Q: What does DFT (r2SCAN) give for LiMn2TaO6 [P312]?
A: The cell volume per atom is 10.7 A^3/atom.